Simulation summary

At the r2SCAN0 level, LiSrF3 (R-3c) shows a computed bandgap of 11.30 eV.